DFT results

With r2SCAN, we obtain for a nitrogen dangling bond with two Ga neighbours and one Al neighbour plus an added F atom, near the interface of Si3N4 grown on the polar faces of Al0.25Ga0.75N (d = 1.1 Å into Al0.25Ga0.75N, interface 2: N-polar Al0.25Ga0.75N(000-1)/Si3N4) (remark: one site in one model; a metastable level in HSE06; a lower structure may be missing; the carrier is trapped on other atoms nearby; the same calculation in HSE06 missed its lab check) a thermodynamic charge-state transition energy (+1/0) from the valence band top of Al0.25Ga0.75N of 0.88 eV. With HSE06 on r2SCAN geometries, we obtain for Cu on Si's site at the Lomer edge dislocation in Si (Fd-3m) (Burgers vector 1/2⟨110⟩, line along ⟨110⟩, glide plane (001), core structure: 5/7 ring, one defect per 15.4 Å of line) (remark: not checked against measurements; the crystal between the cell's cores is strongly sheared) a lowest-formation-energy charge state in the dislocation core, EF at midgap of -1 e, a most stable charge state in the bulk with the Fermi level at mid-gap of -1 e, a Fermi level above the bulk VBM at which the defect at the core changes between charge states 0 and -1 of 0.51 eV, a +1/0 charge-state transition energy in the bulk crystal, away from the dislocation, referenced to the bulk valence band edge of 0.17 eV, a 0/-1 charge-state transition energy in the bulk crystal, away from the dislocation, referenced to the bulk valence band edge of 0.45 eV and a -1/-2 charge-state transition energy in the bulk crystal, away from the dislocation, referenced to the bulk valence band edge of 0.97 eV.